Calculated properties

Calculations on intermetallic MoRu2Ni (P4/mmm) with MACE-MPA-0 (machine-learned potential) yield a min. optical phonon freq. at Γ (imag. as negative) of 92.86 1/cm.